Relaxed structures from a DFT study of interstitial C near the interface of nitrided SiO2 on the polar faces of 4H-SiC

They can include metastable forms and reference structures, such as a clean host or a free molecule. Learned potentials proposed many of the starting structures, and made any amorphous part.

A periodic cell (C84H3N13O62Si122, charge +4), relaxed in r2SCAN:
284
Lattice="11.0972 0 0 -0.4268 11.089 0 -0.4669 -0.38 26.8402" pbc="T T T"
C 7.974 0.696 0.527
C 0.193 7.941 0.648
C 2.015 2.054 0.693
C 6.334 6.501 0.724
C 3.274 7.277 0.657
C 10.12 2.933 0.774
C 1.206 5.048 0.844
N 5.393 9.563 0.847
N 4.996 1.37 0.909
N 8.353 8.778 0.86
N 2.44 10.243 0.928
N 10.531 10.964 0.877
N 7.084 3.598 0.964
N 4.184 4.274 0.96
N 9.235 5.814 0.996
Si 5.019 7.842 1.217
Si 10.025 9.279 1.231
Si 7.091 10.007 1.206
Si 1.564 0.322 1.299
Si 9.714 1.132 1.262
Si 6.675 1.892 1.315
Si 3.744 2.58 1.315
Si 1.984 8.54 1.271
Si 4.131 10.754 1.309
Si 0.752 3.32 1.385
Si 8.767 4.123 1.393
Si 5.833 4.77 1.4
Si 2.938 5.505 1.379
Si -0.173 6.238 1.415
Si 8.033 7.068 1.363
C 1.567 0.37 3.223
C 9.673 1.123 3.196
C 6.701 1.849 3.23
C 3.706 2.584 3.242
C 4.986 7.763 3.167
C 1.984 8.484 3.201
C 10.097 9.223 3.166
C 7.114 10.02 3.166
C 4.135 10.73 3.226
C 0.737 3.324 3.278
C 8.821 4.077 3.282
C 5.845 4.82 3.287
C 2.877 5.55 3.27
C -0.137 6.273 3.29
C 7.964 7.047 3.258
Si 6.271 0.135 3.843
Si 3.283 0.865 3.831
Si 0.284 1.596 3.828
Si 1.575 6.759 3.824
Si 6.689 8.29 3.821
Si 3.716 9.002 3.789
Si 0.685 9.723 3.766
Si 8.82 10.477 3.801
Si 8.399 2.344 3.856
Si 5.422 3.083 3.865
Si 2.447 3.818 3.872
Si 10.534 4.546 3.883
Si 7.547 5.318 3.887
Si 4.578 6.057 3.865
Si 9.67 7.524 3.856
C 3.708 9.01 5.749
C 0.682 9.709 5.678
C 8.819 10.469 5.737
C 6.265 0.136 5.774
C 3.283 0.873 5.777
C 0.293 1.594 5.771
C 8.415 2.339 5.771
C 5.429 3.088 5.778
C 2.445 3.83 5.782
C 10.545 4.55 5.787
C 7.551 5.311 5.788
C 4.573 6.064 5.778
C 1.566 6.752 5.761
C 9.667 7.517 5.768
C 6.681 8.278 5.756
Si 1.991 8.487 6.119
Si 1.571 0.34 6.197
Si 9.676 1.091 6.365
Si 6.712 1.861 6.386
Si 3.729 2.611 6.367
Si 0.741 3.328 6.364
Si 8.827 4.072 6.38
Si 5.849 4.821 6.393
Si 2.882 5.554 6.379
Si -0.159 6.285 6.363
Si 7.955 7.036 6.39
Si 4.99 7.78 6.385
Si 10.069 9.23 6.36
Si 7.111 9.991 6.384
Si 4.139 10.742 6.378
C 1.571 -0.094 8.19
C 1.919 8.453 8.239
C 1.557 9.704 8.216
C 9.714 1.092 8.266
C 6.759 1.894 8.294
C 3.768 2.625 8.277
C 0.743 3.312 8.273
C 8.842 4.08 8.268
C 5.849 4.833 8.3
C 2.867 5.579 8.281
C -0.154 6.278 8.261
C 7.951 7.033 8.302
C 4.963 7.818 8.3
C 10.038 9.217 8.297
C 7.112 10.003 8.298
C 4.215 10.809 8.318
Si 7.993 0.627 8.949
Si 10.089 2.826 8.881
Si 7.151 3.617 8.945
Si 1.162 5.113 8.901
Si 9.229 5.787 8.941
Si 8.344 8.75 8.949
Si 5.098 1.451 8.96
Si 2.125 2.34 8.987
Si 4.168 4.374 8.962
Si 6.259 6.551 8.954
Si 3.333 7.239 8.978
Si 0.084 7.944 9.016
Si 5.439 9.515 8.983
Si 10.427 10.906 8.992
Si 2.731 10.774 9.317
C 10.081 2.84 10.725
C 7.997 0.641 10.844
C 2.054 2.061 10.773
C 7.141 3.613 10.837
C 1.158 5.116 10.753
C 9.268 5.811 10.838
C 6.266 6.559 10.843
C 8.409 8.785 10.842
C -0.098 -0.094 10.861
C 5.008 1.385 10.855
C 4.145 4.345 10.863
C 3.269 7.295 10.853
C 0.274 8.026 10.866
C 5.418 9.503 10.876
C 2.461 10.287 11.006
Si 0.693 3.364 11.181
Si 9.705 1.158 11.479
Si 6.73 1.894 11.483
Si 3.744 2.624 11.523
Si 8.861 4.077 11.469
Si 5.872 4.838 11.511
Si 2.837 5.546 11.522
Si -0.132 6.273 11.53
Si 7.983 7.055 11.466
Si 4.994 7.767 11.528
Si 1.983 8.496 11.522
Si 10.101 9.282 11.524
Si 7.132 10.011 11.501
Si 1.564 0.418 11.617
Si 4.217 10.756 11.592
C 0.763 3.318 12.896
C 6.7 1.895 13.338
C 8 7.067 13.316
C 9.738 1.179 13.359
C 3.702 2.621 13.403
C 8.913 4.059 13.373
C 5.911 4.842 13.407
C 2.829 5.518 13.435
C 4.968 7.732 13.429
C 1.973 8.499 13.379
C 10.119 9.32 13.408
C 7.121 10.019 13.374
C 4.165 10.73 13.431
C 1.597 0.431 13.547
C -0.121 6.261 13.454
Si 2.229 3.752 13.925
Si -0.37 4.399 13.93
Si 6.287 0.177 14.023
Si 0.36 1.85 13.953
Si 8.42 2.37 13.97
Si 5.446 3.143 14.043
Si 7.668 5.342 13.957
Si 9.673 7.591 13.998
Si 6.705 8.27 14.008
Si 3.691 8.987 13.974
Si 8.812 10.563 13.993
Si 3.352 0.905 14.077
Si 4.558 5.97 14.089
Si 1.572 6.742 14.122
Si 0.721 9.741 14.125
C 0.748 3.316 15.213
H 6.697 8.255 15.486
O 8.42 2.207 15.596
O 7.958 5.462 15.555
O 3.479 8.946 15.578
O 8.573 10.76 15.611
N 6.33 0.437 15.74
O 3.658 0.993 15.681
O 4.54 5.681 15.708
N 9.494 7.792 15.688
N 5.394 3.123 15.78
N 0.74 9.424 15.842
N 1.641 6.798 15.873
Si 7.954 0.777 16.264
H 0.718 3.309 16.301
Si 5.082 1.49 16.36
Si 2.138 8.434 16.351
Si 8.99 6.327 16.468
O 10.373 5.45 16.667
Si -0.63 8.787 16.741
Si 5.014 4.516 16.782
Si 0.618 6.249 17.205
O 6.136 5.201 17.719
O 0.037 7.682 17.727
O 7.945 0.894 17.828
O 3.908 3.938 17.844
O 8.236 6.782 17.779
O 9.754 9.704 17.847
O 2.613 8.394 17.857
O 4.934 1.548 17.959
O 1.166 5.643 18.61
Si 6.881 6.368 18.564
O 5.965 7.694 18.697
O 0.291 0.65 18.845
Si 3.998 2.612 18.803
O 2.53 1.984 18.991
Si 7.63 0.393 19.338
O 6.033 10.354 19.341
Si 10.018 10.477 19.252
Si 2.482 8.848 19.401
O 2.078 10.411 19.361
Si 1.734 0.732 19.593
O 9.012 -0.246 19.829
Si 5.548 8.848 19.766
O 7.444 5.808 19.954
Si 0.695 6.358 20.046
O 3.96 8.78 20.027
O 10.156 6.208 20.118
O 1.441 7.818 20.106
O 7.418 1.744 20.184
O 4.644 2.863 20.244
O -0.362 9.787 20.564
Si 8.818 5.525 20.771
O 8.938 3.902 20.901
O 1.436 0.836 21.194
O 6.257 8.443 21.151
Si 7.936 2.719 21.386
O 1.216 5.614 21.388
Si 5.139 2.63 21.765
Si 0.219 10.644 21.84
O 6.562 3.38 21.962
O 5.411 1.071 22.146
O 8.585 6.173 22.224
O 7.568 10.453 22.179
O 8.685 1.844 22.531
Si 6.6 9.212 22.514
O 10.532 0.01 22.783
O 3.985 3.127 22.767
O 1.265 9.866 22.806
Si 8.985 0.324 23.004
Si 1.31 5.768 22.987
O 5.282 9.795 23.242
O 2.376 6.905 23.425
Si 5.258 0.226 23.514
Si 7.723 6.633 23.485
O 7.335 8.187 23.483
O 1.823 4.369 23.586
O 6.386 5.727 23.645
O -0.088 6.137 23.709
O 3.705 0.214 23.889
Si 3.187 3.662 24.045
Si 2.03 10.333 24.158
O 8.643 0.016 24.583
O 6.125 0.855 24.765
O 4.2 4.676 24.805
Si 5.3 5.854 24.815
O 8.625 6.526 24.81
O 4.591 7.316 24.769
Si 2.99 7.512 24.776
Si 10.121 6.048 25.047
O 2.557 9.039 24.958
O 1.495 0.108 25.135
O 2.655 2.528 25.084
O -0.065 2.149 25.189
O 8.242 2.381 25.348
Si 7.588 0.869 25.469
O 9.987 4.471 25.456
Si 1.416 1.643 25.636
Si 9.722 2.911 25.774
O 2.489 6.674 26.1
O -0.289 7.131 26.098
O 6.157 5.822 26.196
H 0.779 4.669 26.592

A periodic cell (C84H3N13O62Si122), relaxed in r2SCAN:
284
Lattice="11.0972 0 0 -0.4268 11.089 0 -0.4669 -0.38 26.8402" pbc="T T T"
C 7.983 0.691 0.537
C 2.023 2.046 0.706
C 6.337 6.503 0.745
C 3.283 7.276 0.683
C 0.204 7.936 0.676
C 10.125 2.929 0.787
C 1.211 5.043 0.846
N 5.003 1.364 0.912
N 8.372 8.775 0.881
N 5.403 9.554 0.856
N 2.446 10.237 0.933
N 10.541 10.959 0.891
N 7.09 3.594 0.961
N 4.193 4.267 0.955
N 9.24 5.81 0.988
Si 7.101 9.996 1.247
Si 9.726 1.124 1.3
Si 6.677 1.89 1.344
Si 5.025 7.84 1.268
Si 1.99 8.538 1.323
Si 10.043 9.277 1.29
Si 4.137 10.746 1.349
Si 1.573 0.311 1.354
Si 3.756 2.574 1.351
Si 0.76 3.319 1.415
Si 8.77 4.123 1.42
Si 5.839 4.763 1.425
Si 2.944 5.497 1.405
Si -0.168 6.234 1.444
Si 8.044 7.063 1.395
C 1.576 0.364 3.245
C 9.68 1.122 3.204
C 6.706 1.844 3.236
C 3.712 2.576 3.248
C 4.993 7.759 3.185
C 1.99 8.478 3.223
C 10.124 9.227 3.205
C 7.126 10.018 3.178
C 4.141 10.723 3.236
C 0.741 3.32 3.281
C 8.824 4.074 3.287
C 5.852 4.816 3.292
C 2.884 5.54 3.269
C -0.133 6.268 3.289
C 7.977 7.044 3.269
Si 3.716 8.996 3.843
Si 8.834 10.477 3.84
Si 6.274 0.129 3.872
Si 3.287 0.856 3.882
Si 0.295 1.592 3.877
Si 8.404 2.34 3.882
Si 5.424 3.078 3.892
Si 2.45 3.809 3.898
Si 10.539 4.546 3.91
Si 7.553 5.316 3.914
Si 4.579 6.05 3.892
Si 1.58 6.747 3.864
Si 9.687 7.523 3.895
Si 6.699 8.286 3.852
Si 0.72 9.726 3.87
C 1.568 6.72 5.732
C 8.834 10.471 5.745
C 6.271 0.13 5.777
C 3.294 0.866 5.778
C 0.297 1.594 5.769
C 8.41 2.338 5.775
C 5.431 3.086 5.784
C 2.444 3.808 5.782
C 10.535 4.552 5.787
C 7.552 5.315 5.796
C 4.574 6.054 5.784
C 9.684 7.523 5.78
C 6.694 8.274 5.762
C 3.72 8.999 5.753
C 0.739 9.715 5.782
Si 2.02 8.424 6.294
Si 1.59 0.372 6.392
Si 9.689 1.097 6.393
Si 6.709 1.854 6.409
Si 3.729 2.591 6.406
Si 0.725 3.329 6.398
Si 8.824 4.07 6.402
Si 5.849 4.818 6.416
Si 2.87 5.531 6.394
Si -0.15 6.282 6.413
Si 7.976 7.041 6.413
Si 4.996 7.777 6.406
Si 10.108 9.241 6.406
Si 7.125 9.992 6.402
Si 4.135 10.729 6.41
C 1.927 8.071 8.107
C 1.563 0.498 8.267
C 9.695 1.098 8.276
C 6.726 1.879 8.302
C 3.742 2.605 8.292
C 0.713 3.377 8.281
C 8.805 4.072 8.276
C 5.845 4.825 8.308
C 2.877 5.497 8.278
C -0.216 6.271 8.29
C 7.966 7.04 8.308
C 4.996 7.788 8.304
C 10.073 9.258 8.281
C 7.109 9.999 8.301
C 4.186 10.789 8.315
C 1.657 9.206 8.839
Si -0.097 -0.12 8.938
Si 7.993 0.632 8.934
Si 5.045 1.411 8.944
Si 2.014 2.174 8.889
Si 10.084 2.839 8.866
Si 7.131 3.599 8.936
Si 4.152 4.312 8.946
Si 1.127 5.122 8.886
Si 9.231 5.78 8.932
Si 6.273 6.551 8.943
Si 3.335 7.179 8.916
Si 8.39 8.774 8.93
Si 0.231 8.004 8.957
Si 5.41 9.511 8.96
Si 2.529 10.655 9.126
C 10.086 2.847 10.72
C -0.092 -0.09 10.849
C 7.993 0.646 10.837
C 5.008 1.398 10.848
C 2.043 2.106 10.758
C 7.137 3.612 10.835
C 1.156 5.125 10.754
C 9.257 5.804 10.841
C 6.27 6.561 10.84
C 3.272 7.297 10.827
C 8.411 8.791 10.832
C 4.146 4.349 10.858
C 0.262 7.999 10.884
C 5.412 9.508 10.863
C 2.464 10.335 10.991
Si 0.725 3.362 11.167
Si 9.717 1.153 11.442
Si 8.863 4.075 11.448
Si 7.987 7.06 11.441
Si 6.714 1.893 11.458
Si 3.707 2.627 11.477
Si 5.864 4.839 11.483
Si 2.835 5.564 11.484
Si -0.135 6.278 11.508
Si 4.98 7.77 11.489
Si 1.975 8.529 11.477
Si 10.121 9.284 11.479
Si 7.127 10.012 11.465
Si 4.184 10.772 11.532
Si 1.581 0.449 11.559
C 0.73 3.347 12.893
C 9.73 1.187 13.346
C 6.693 1.901 13.329
C 7.998 7.075 13.308
C 3.691 2.631 13.389
C 8.902 4.066 13.37
C 5.904 4.849 13.399
C 2.824 5.526 13.426
C 4.965 7.739 13.414
C 1.973 8.509 13.373
C 10.116 9.328 13.395
C 7.117 10.025 13.356
C 4.16 10.738 13.407
C 1.589 0.448 13.538
C -0.133 6.263 13.463
Si 0.355 1.864 13.93
Si 8.414 2.376 13.942
Si 2.212 3.76 13.902
Si -0.376 4.403 13.924
Si 7.662 5.348 13.934
Si 3.688 9.001 13.944
Si 6.275 0.179 13.982
Si 3.34 0.912 14.042
Si 5.429 3.147 14.003
Si 9.676 7.6 13.967
Si 6.698 8.278 13.977
Si 8.813 10.569 13.958
Si 4.55 5.981 14.058
Si 1.565 6.752 14.087
Si 0.719 9.762 14.084
C 0.735 3.328 15.216
H 6.698 8.266 15.459
O 8.409 2.212 15.584
O 7.948 5.473 15.55
O 3.491 8.95 15.567
O 8.569 10.757 15.596
N 6.323 0.434 15.723
O 3.651 0.996 15.666
O 4.546 5.697 15.701
N 9.502 7.797 15.681
N 5.388 3.125 15.765
N 0.74 9.442 15.833
N 1.634 6.811 15.869
Si 7.947 0.776 16.218
Si 5.077 1.489 16.318
H 0.723 3.306 16.306
Si 2.136 8.449 16.307
Si 8.985 6.34 16.441
Si 5.011 4.516 16.74
O 10.355 5.463 16.709
Si -0.621 8.793 16.71
Si 0.611 6.271 17.183
O 6.124 5.19 17.719
O 0.033 7.7 17.734
O 7.948 0.888 17.797
O 3.914 3.95 17.838
O 8.228 6.79 17.767
O 2.599 8.43 17.834
O 9.758 9.706 17.839
O 4.929 1.545 17.935
Si 6.877 6.363 18.532
O 1.163 5.667 18.607
O 5.957 7.689 18.693
O 0.289 0.663 18.835
Si 4.004 2.613 18.767
O 2.526 2 18.981
Si 10.016 10.484 19.228
Si 7.633 0.397 19.295
O 6.038 10.353 19.33
Si 2.474 8.863 19.37
O 2.081 10.431 19.38
Si 1.73 0.75 19.579
Si 5.542 8.849 19.747
O 9.013 -0.23 19.814
O 7.436 5.816 19.939
Si 0.686 6.383 20.026
O 3.954 8.79 20.007
O 10.144 6.224 20.117
O 1.439 7.841 20.102
O 7.412 1.745 20.155
O 4.634 2.841 20.229
O -0.368 9.81 20.558
Si 8.807 5.53 20.754
O 8.929 3.903 20.877
O 6.24 8.449 21.142
O 1.419 0.869 21.18
Si 7.925 2.717 21.357
O 1.195 5.648 21.384
Si 5.132 2.624 21.748
Si 0.213 10.671 21.829
O 6.554 3.387 21.927
O 5.433 1.075 22.145
O 8.571 6.156 22.216
O 7.586 10.434 22.166
O 8.664 1.839 22.506
Si 6.602 9.208 22.506
O 10.526 0.034 22.775
O 3.983 3.118 22.756
O 1.267 9.898 22.79
Si 8.973 0.327 23.005
Si 1.292 5.779 22.988
O 5.296 9.806 23.238
O 2.345 6.92 23.433
Si 5.274 0.237 23.522
O 1.827 4.371 23.545
Si 7.724 6.615 23.49
O 7.33 8.169 23.462
O 6.391 5.708 23.653
O -0.103 6.124 23.719
O 3.714 0.229 23.862
Si 3.179 3.659 24.038
Si 2.037 10.354 24.149
O 8.626 0.007 24.572
O 4.588 7.315 24.691
O 6.139 0.861 24.765
O 4.194 4.679 24.778
Si 5.294 5.858 24.82
O 8.63 6.528 24.805
Si 2.99 7.521 24.78
O 2.577 9.057 24.923
O 1.501 0.123 25.114
O 2.641 2.53 25.065
Si 10.122 6.043 25.081
O -0.06 2.149 25.197
O 8.261 2.363 25.34
O 9.979 4.46 25.444
Si 7.597 0.859 25.506
Si 1.417 1.644 25.672
Si 9.728 2.903 25.809
O 2.519 6.696 26.106
O -0.29 7.137 26.105
O 6.133 5.854 26.196
H 0.788 4.664 26.596

A periodic cell (C84H3N13O62Si122, net moment 2 μB), relaxed in r2SCAN:
284
Lattice="11.0972 0 0 -0.4268 11.089 0 -0.4669 -0.38 26.8402" pbc="T T T"
C 7.987 0.72 0.536
C 2.03 2.085 0.693
C 6.348 6.529 0.734
C 3.289 7.305 0.674
C 0.21 7.967 0.666
C 10.132 2.957 0.786
N 5.409 9.585 0.842
N 5.011 1.407 0.897
C 1.218 5.08 0.853
N 8.37 8.801 0.862
N 2.453 10.273 0.915
N 10.543 10.991 0.875
N 7.1 3.629 0.961
N 4.197 4.308 0.961
N 9.255 5.843 0.997
Si 5.037 7.866 1.246
Si 7.105 10.023 1.239
Si 1.58 0.351 1.329
Si 9.73 1.152 1.296
Si 6.685 1.925 1.338
Si 3.761 2.612 1.346
Si 1.997 8.571 1.305
Si 10.041 9.306 1.266
Si 4.145 10.786 1.327
Si 0.767 3.354 1.412
Si 8.782 4.155 1.422
Si 5.846 4.796 1.427
Si 2.948 5.535 1.415
Si 8.051 7.093 1.391
Si -0.155 6.271 1.454
C 1.581 0.414 3.209
C 9.685 1.149 3.201
C 6.715 1.878 3.229
C 3.716 2.613 3.246
C 5.009 7.78 3.157
C 1.998 8.523 3.203
C 10.115 9.253 3.172
C 7.131 10.042 3.172
C 4.153 10.767 3.207
C 0.748 3.358 3.279
C 8.836 4.106 3.291
C 5.86 4.845 3.295
C 2.886 5.582 3.285
C -0.116 6.308 3.307
C 7.985 7.073 3.27
Si 6.701 8.31 3.849
Si 3.747 9.034 3.789
Si 0.702 9.782 3.802
Si 8.84 10.5 3.834
Si 6.285 0.161 3.858
Si 3.29 0.888 3.866
Si 0.3 1.63 3.867
Si 8.412 2.37 3.88
Si 5.43 3.106 3.89
Si 2.456 3.847 3.906
Si 10.551 4.582 3.916
Si 7.561 5.344 3.916
Si 4.587 6.08 3.893
Si 1.594 6.803 3.891
Si 9.694 7.557 3.894
C 3.774 9.042 5.662
C 0.69 9.802 5.667
C 6.294 0.159 5.76
C 3.294 0.887 5.768
C 0.295 1.638 5.759
C 8.42 2.364 5.774
C 5.436 3.106 5.783
C 2.448 3.853 5.793
C 10.553 4.593 5.797
C 7.56 5.334 5.8
C 4.581 6.075 5.788
C 1.595 6.829 5.799
C 9.689 7.551 5.786
C 6.691 8.288 5.769
C 8.841 10.485 5.751
Si 2.034 8.62 6.171
Si 1.572 0.406 6.369
Si 9.694 1.117 6.387
Si 6.718 1.875 6.407
Si 3.73 2.611 6.404
Si 0.734 3.358 6.405
Si 8.838 4.093 6.403
Si 5.854 4.834 6.421
Si 2.882 5.581 6.424
Si -0.13 6.328 6.419
Si 7.978 7.059 6.417
Si 4.979 7.796 6.408
Si 10.134 9.264 6.402
Si 7.131 10.005 6.398
Si 4.166 10.753 6.381
C 2.135 9.009 7.899
C 1.556 0.459 8.26
C 9.693 1.092 8.273
C 6.728 1.875 8.301
C 3.744 2.584 8.287
C 0.722 3.358 8.291
C 8.814 4.065 8.278
C 5.851 4.817 8.316
C 2.894 5.475 8.306
C -0.2 6.249 8.297
C 7.972 7.041 8.316
C 4.954 7.77 8.323
C 10.144 9.24 8.319
C 7.122 9.987 8.299
C 4.213 10.787 8.291
C 1.877 8.017 8.816
Si -0.106 -0.112 8.943
Si 7.988 0.623 8.934
Si 5.037 1.388 8.937
Si 2.022 2.128 8.888
Si 10.091 2.828 8.872
Si 7.134 3.586 8.939
Si 1.15 5.09 8.91
Si 9.228 5.762 8.942
Si 8.406 8.772 8.945
Si 2.485 10.448 8.909
Si 4.159 4.278 8.954
Si 6.268 6.546 8.952
Si 5.409 9.49 8.956
Si 3.366 7.086 9.111
Si 0.123 7.892 9.105
C 10.084 2.822 10.726
C 7.984 0.619 10.836
C 4.994 1.349 10.836
C 2.041 2.063 10.754
C 7.134 3.579 10.838
C 1.163 5.102 10.781
C 8.4 8.769 10.846
C 2.42 10.218 10.822
C -0.113 -0.117 10.853
C 4.15 4.296 10.871
C 9.256 5.772 10.852
C 6.279 6.528 10.855
C 5.406 9.463 10.861
C 3.33 7.195 10.984
C 0.196 7.975 10.981
Si 0.728 3.324 11.175
Si 9.706 1.128 11.448
Si 1.587 0.378 11.501
Si 6.697 1.857 11.452
Si 3.705 2.576 11.475
Si 8.856 4.041 11.456
Si 5.864 4.803 11.494
Si 7.988 7.032 11.456
Si 1.974 8.459 11.454
Si 10.085 9.274 11.532
Si 7.109 9.988 11.469
Si 4.134 10.708 11.463
Si 2.851 5.49 11.554
Si -0.148 6.234 11.555
Si 5.011 7.728 11.554
C 0.73 3.312 12.901
C 9.718 1.155 13.35
C 6.678 1.868 13.322
C 7.997 7.045 13.324
C 3.685 2.589 13.386
C 8.896 4.031 13.377
C 5.902 4.817 13.412
C 1.964 8.471 13.369
C 10.096 9.308 13.43
C 7.105 9.998 13.36
C 4.128 10.696 13.356
C 1.589 0.396 13.495
C 2.823 5.468 13.481
C -0.137 6.219 13.496
C 4.982 7.713 13.466
Si 0.353 1.813 13.913
Si 8.398 2.343 13.941
Si 2.207 3.705 13.928
Si -0.38 4.353 13.942
Si 7.661 5.316 13.946
Si 3.677 8.97 13.942
Si 6.245 0.145 13.959
Si 3.328 0.868 14.017
Si 5.417 3.112 14.005
Si 9.673 7.568 13.988
Si 6.707 8.257 14.012
Si 8.794 10.546 13.976
Si 4.556 5.95 14.088
Si 1.567 6.718 14.105
Si 0.716 9.727 14.082
C 0.725 3.254 15.226
H 6.746 8.26 15.492
O 3.626 0.951 15.645
O 8.375 2.183 15.582
O 7.955 5.438 15.562
O 3.48 8.947 15.567
O 8.539 10.733 15.609
N 6.287 0.397 15.705
O 4.568 5.679 15.729
N 9.502 7.764 15.698
N 5.367 3.09 15.768
N 0.733 9.423 15.835
N 1.638 6.796 15.884
Si 7.906 0.749 16.214
Si 5.043 1.451 16.308
H 0.708 3.217 16.314
Si 2.132 8.441 16.313
Si 8.99 6.306 16.456
O 10.365 5.435 16.723
Si -0.623 8.769 16.718
Si 5.016 4.483 16.754
Si 0.617 6.253 17.195
O 6.13 5.149 17.741
O 0.033 7.681 17.745
O 7.899 0.87 17.792
O 3.91 3.926 17.844
O 8.227 6.755 17.779
O 2.594 8.435 17.84
O 9.753 9.683 17.844
O 4.891 1.504 17.925
Si 6.875 6.336 18.545
O 1.172 5.654 18.619
O 5.956 7.664 18.703
O 0.286 0.643 18.831
Si 3.993 2.587 18.767
O 2.509 1.995 18.992
Si 10.009 10.468 19.228
Si 7.618 0.383 19.296
O 6.03 10.333 19.343
Si 2.472 8.857 19.379
O 2.083 10.426 19.404
Si 1.72 0.74 19.587
O 9.005 -0.237 19.803
Si 5.538 8.827 19.755
O 7.433 5.805 19.958
Si 0.687 6.376 20.031
O 3.95 8.768 20.014
O 10.146 6.214 20.118
O 1.433 7.837 20.107
O 7.409 1.734 20.155
O 4.639 2.812 20.221
O -0.38 9.801 20.566
Si 8.811 5.521 20.761
O 8.934 3.893 20.877
O 1.399 0.867 21.185
O 6.232 8.437 21.155
Si 7.924 2.71 21.353
O 1.198 5.645 21.389
Si 5.134 2.619 21.743
Si 0.203 10.665 21.836
O 6.554 3.384 21.92
O 5.435 1.073 22.15
O 8.587 6.149 22.223
O 7.582 10.435 22.16
O 8.664 1.836 22.505
Si 6.602 9.207 22.51
O 3.984 3.127 22.742
O 10.519 0.022 22.786
O 1.264 9.899 22.795
Si 8.967 0.325 23.005
Si 1.299 5.788 22.99
O 5.303 9.808 23.253
O 2.357 6.93 23.426
Si 5.277 0.24 23.529
Si 7.734 6.62 23.49
O 7.345 8.175 23.462
O 1.834 4.383 23.553
O 6.399 5.717 23.648
O -0.093 6.14 23.721
O 3.716 0.231 23.863
Si 3.19 3.67 24.029
Si 2.035 10.361 24.152
O 8.616 0.011 24.572
O 4.595 7.323 24.694
O 6.137 0.876 24.769
O 4.208 4.685 24.77
Si 5.304 5.867 24.817
O 8.637 6.538 24.808
Si 2.996 7.529 24.776
O 2.576 9.063 24.926
O 1.503 0.139 25.115
O 2.655 2.537 25.053
Si 10.13 6.059 25.082
O -0.055 2.167 25.189
O 8.27 2.376 25.336
O 9.988 4.477 25.446
Si 7.598 0.876 25.506
Si 1.424 1.665 25.661
Si 9.735 2.92 25.806
O 2.524 6.702 26.1
O -0.282 7.157 26.1
O 6.148 5.86 26.189
H 0.798 4.707 26.603
